Crystal, Space group, Case, Functional, Remark, Net magnetic moment [μB per atom]
LiUN2, I41/amd, "(001) surface, 16.5 Å film", r2SCAN, -, 0.25
Fe4Ni, R-3m, "(0001) surface, 10.0 Å film", PBEsol, doubtful, 0.07
FeCoGa, I4mm, "(100) surface, 7.1 Å film", r2SCAN, -, 1.54
CrFe3Sb4, P-3m1, "(10-10) surface, 3.4 Å film", HSE06, -, 1.57
CrCo₅Ga₄, P4/mmm, "(101) surface, 8.3 Å slab", HSE06, -, 0.98
ScIrCoSn, F4̄3m, "(110) surface, 8.9 Å slab", PBEsol, -, 0.05
Fe₄CoSi, -, "(101) slab, film thickness ~11 Å, plane indexed on the ordered lattice, Os replacing the outermost Fe atoms", PBEsol, -, 1.14
CoAg, P3m1, -, PBEsol, -, 0.85